r2SCAN+rVV10 gives a surface Ir atom (bonded to 9 Ir, and to N of the adsorbate; 0.2 Å above the adsorbate-free surface's top heavy atom) beside intact adsorbed SiMe3(NMe2) on bare Ir(111) (coverage 0.98 per nm²) a shortest Ir–Ir bond length of 2.73 Å, a largest bonded Ir–Ir distance of 2.80 Å and a surface–adsorbate Ir–N bond length of 2.31 Å.